At the r2SCAN meta-GGA level, the (001) surface of ZnCoRhO4 (Imma) (no spin) shows a surface energy γ of 1.72 J/m².
According to r²SCAN+rVV10, a (100)-oriented TlI₂ surface (P2₁/c, #14) has a surface energy γ of 0.19 J/m².
According to r2SCAN meta-GGA, a (10-11)-oriented Rh₃Sn₂Si surface (P-62m, #189) has a surface energy γ of 1.23 J/m².
At the r2SCAN meta-GGA level, a (110)-oriented LaAlN₂ surface (Pna2₁, #33) shows a surface energy γ of 1.11 J/m².
According to r²SCAN+rVV10, a (0001)-oriented WMoSe₂S₂ surface (P-6m2, #187) has a surface energy γ of 0.19 J/m².
At the r2SCAN meta-GGA level, a (001)-oriented BaSrSn surface (Pnma, #62) shows a surface energy γ of 0.53 J/m².
According to r2SCAN meta-GGA, a (110)-oriented ThAu₂Sn surface (Fm-3m, #225) has a surface energy γ of 0.92 J/m².
At the r²SCAN+rVV10 level, a (010)-oriented TlNbSe₃ surface (Cmc2₁, #36) shows a surface energy γ of 0.32 J/m².
At the r2SCAN meta-GGA level, a (10-11)-oriented Ca₂Pd₃Zn surface (R-3m, #166) shows a surface energy γ of 1.09 J/m².
According to r²SCAN+rVV10, a (301)-oriented K₂Sn₂S₃ surface (I2₁3, #199) has a surface energy γ of 0.29 J/m².
At the r²SCAN+rVV10 level, a (02-21)-oriented MoTc surface (P-3m1, #164) shows a surface energy γ of 3.40 J/m².
According to r2SCAN meta-GGA, a (10-14)-oriented FeCoSi₂ surface (R3, #146) has a surface energy γ of 2.16 J/m².